| compound | symmetry | theory | bulk modulus K [GPa] |
|---|---|---|---|
| La2Fe2Ge2N | C2/m | DFT-r2SCAN | 84 |